{"formula": "CaGeBr4", "sg": "C2/m", "case": "on the lattice of CaGeCl4", "xc": "LDA", "computed minimum direct band gap [eV]": 2.425}
{"formula": "PbZnAg2S4", "sg": "I-4, tetragonal", "case": "(001) plane strained biaxially by -1%", "xc": "r2SCAN50", "computed minimum direct band gap [eV]": 3.056}